DFT results

According to MVS, a (1 0 0)-oriented surface of SrRuIrSi₂ in I-4m2 (8.3 Å thick film) has an electronic density of states near the Fermi level (within about 0.2 eV) of 0.473 states/eV per atom.
At the r2SCAN level, a (1 1 0)-oriented surface of Ir₂O₂F₃ in C2/c (8.7 Å thick film) shows an electronic density of states near the Fermi level (within about 0.2 eV) of 0.575 states/eV per atom.
According to rVV10, a (0 0 1)-oriented surface of RuRh₄ in I4/m (7.5 Å thick film) has an electronic density of states near the Fermi level (within about 0.2 eV) of 1.735 states/eV per atom.
At the HISS level, Ta₂TiSiC₄ in P3m1 shows an electronic density of states near the Fermi level (within about 0.2 eV) of 0.327 states/eV per atom.
At the r²SCAN+SOC level, CeCoSb₂ in P4/nmm (remark: doubtful) shows an electronic density of states near the Fermi level (within about 0.2 eV) of 0.886 states/eV per atom, a largest atomic spin magnetic moment of 1.349 μB and a magnitude of the largest atomic orbital magnetic moment of 0.235 μB.
According to r2SCAN, a (1 0 0)-oriented surface of Rb₃NiO₂ in P4₂/mnm (6.2 Å thick film) has an electronic density of states near the Fermi level (within about 0.2 eV) of 0.664 states/eV per atom and a largest atomic spin magnetic moment of 1.006 μB.
According to HISS, a (11-20)-oriented surface of ScAuIn in P-6m2 (4.7 Å thick film) (remark: doubtful) has an electronic density of states near the Fermi level (within about 0.2 eV) of 0.895 states/eV per atom.
At the r2SCAN level, a (1 1 0)-oriented surface of NbCo₂Al₃ in P4/mmm (4.0 Å thick film) shows an electronic density of states near the Fermi level (within about 0.2 eV) of 0.695 states/eV per atom.
At the LDA level, a (1 0 0)-oriented surface of Zr₂PtNi₂ in P4/mbm (10.3 Å thick film) shows an electronic density of states near the Fermi level (within about 0.2 eV) of 0.763 states/eV per atom.
According to r2SCAN, CaLa₂Pt₂PdSn₃ in Amm2 has an electronic density of states near the Fermi level (within about 0.2 eV) of 0.372 states/eV per atom.
According to PBEsol, a (11-20)-oriented surface of Ru₅Co₃ in P3m1 (5.3 Å thick film) has an electronic density of states near the Fermi level (within about 0.2 eV) of 1.496 states/eV per atom, a DOS spin polarization near E_F of -10.20 % and a largest atomic spin magnetic moment of 1.795 μB.
According to r²SCAN-L, NbCoGe in P63mc (remark: doubtful: the average over energy may be far from the value at the Fermi level itself, and can even change the other way) has an electronic density of states near the Fermi level (within about 0.2 eV) of 0.262 states/eV per atom.
At the PBEsol level, a (110) thin film of Li₂CdSb (~7 Å thick, outermost Cd replaced by Tl) shows an electronic density of states near the Fermi level (within about 0.2 eV) of 0.122 states/eV per atom.
According to PBEsol, a (10-10)-oriented surface of CoPd in P-3m1 (9.1 Å thick film) has an electronic density of states near the Fermi level (within about 0.2 eV) of 1.282 states/eV per atom, a DOS spin polarization near E_F of -50.47 % and a largest atomic spin magnetic moment of 1.960 μB.
According to LDA, the (0001) surface of ScAl2Si2 in P-3m1 (12.3 Å film) (remark: doubtful) has an electronic density of states near the Fermi level (within about 0.2 eV) of 0.456 states/eV per atom.
According to r²SCAN-L, Zr2FePd in P4/mmm has an electronic density of states near the Fermi level (within about 0.2 eV) of 0.818 states/eV per atom, a mean Fermi speed of 4.221 10⁵ m/s, a DOS spin polarization near E_F of 3.80 % and a largest atomic spin magnetic moment of 1.572 μB.
According to r2SCAN, the (010) surface of Pt2NiCuAl6 in Cm (6.2 Å film) (remark: doubtful) has an electronic density of states near the Fermi level (within about 0.2 eV) of 0.391 states/eV per atom.
At the r2SCAN level, a (1 0 0)-oriented surface of CoAl₃ in P4₂/mnm (15.5 Å thick film) shows an electronic density of states near the Fermi level (within about 0.2 eV) of 0.415 states/eV per atom.
According to HSE06, a (0 0 1)-oriented surface of ε-Au₃In (5.1 Å thick film) has an electronic density of states near the Fermi level (within about 0.2 eV) of 0.329 states/eV per atom.
At the LDA level, a (0 0 1)-oriented surface of ReAl₁₂ in Im-3 (3.7 Å thick film) shows an electronic density of states near the Fermi level (within about 0.2 eV) of 0.575 states/eV per atom.
At the r2SCAN level, Zr2Pt2Ga in C2/c shows an electronic density of states near the Fermi level (within about 0.2 eV) of 0.739 states/eV per atom.
At the r²SCAN+SOC level, Sr2SnSb2 in P4/mbm (remark: doubtful) shows an electronic density of states near the Fermi level (within about 0.2 eV) of 0.559 states/eV per atom.
At the r2SCAN level, a (1 1 0)-oriented surface of orthorhombic ruthenium diboride (4.9 Å thick film) shows an electronic density of states near the Fermi level (within about 0.2 eV) of 0.374 states/eV per atom.
At the HSE06 level, a (1 1 0)-oriented surface of ordered Nb₂W₀.₅Mo₂.₅ in P4/mmm (4.5 Å thick film) (remark: doubtful) shows an electronic density of states near the Fermi level (within about 0.2 eV) of 1.007 states/eV per atom.